GFN1-xTB (tight binding) run on titanium sulfide (TiS2) [P6_3/mmc, no. 194], -1% uniaxial strain along [0001] (remark: doubtful: it relaxed to a cell whose proportions differ from the given one's by over 8%) finished: energy relative to the unstrained cell = 0.486 meV/atom, uniaxial stress, positive in tension = -0.923 GPa
PBE run on SrAlGeH [P3m1, no. 156] finished: bulk modulus = 47 GPa
PBEsol run on GaAlB2N4 [Cm, no. 8] finished: hole mass (harmonic mean over directions) = 0.686 m_e
PBE run on ordered Ge0.75Si0.25O2 [P2, no. 3], +3% uniaxial strain along [100] finished: volume = 9 Å³/atom
optB88-vdW run on SnSi2C3 [P3m1, no. 156] finished: density of states within about 0.2 eV of the Fermi level = 0.308 states/eV per atom
PBE run on Ti3CN2 [Immm, no. 71] finished: density of states within about 0.2 eV of the Fermi level = 0.370 states/eV per atom, Drude plasma energy (mean over directions) = 6.059 eV, resistivity times mean free path, ρλ (mean over directions) = 8.376 10⁻¹⁶ Ω m²
r²SCAN run on rock-salt TaC [Fm-3m], at 10 GPa finished: density of states within about 0.2 eV of the Fermi level = 0.296 states/eV per atom, mean Fermi velocity = 10.18 10⁵ m/s
r²SCAN run on HfGeSi2O8 [Pmmm], at 10 GPa finished: volume = 9 Å³/atom